First-principles data

At the rev-vdW-DF2 level, CoCl adsorbed on Si-terminated CoSi2(111) precovered with 6.3 I per nm² (1.12 nm² cell) (remark: the layer has a lower arrangement that the search missed) shows a shortest Co–Si bond length between adsorbate and surface of 2.22 Å, a shortest Co-Co bond length at the adsorbate/surface interface of 2.59 Å, a shortest Cl–Si bond length between adsorbate and surface of 2.27 Å and an internal Co-Cl bond length of the adsorbate of 2.36 Å.